First-principles data

When monoclinic Mo3 S1 Se7 Ti1 (space group Cm, no. 8) is calculated with r2SCAN+D3(BJ), the atomic volume is 20 Å3/atom.

When MoNb2C (space group Cmcm) is calculated with r2SCAN, the atomic volume is 14 Å3/atom.